| Formula | Functional | Distance between the Sn and C atoms of the reacting bond in the first reactant [Å] | MBO of the reacting Sn–C bond in reactant 1 | Hirshfeld charge of Sn in the first reactant [e] | H–O interatomic distance for the bond undergoing reaction in the second reactant [Å] | Mayer bond order (MBO) of the reactive H–O bond in the second reactant |
|---|---|---|---|---|---|---|
| reaction of Sn(CH3O)3(CH3) with CH3OH to form Sn(CH3O)4 and CH4 in the gas phase | ωB97X-D3(BJ) | 2.09 | 1.11 | 0.74 | 0.96 | 0.98 |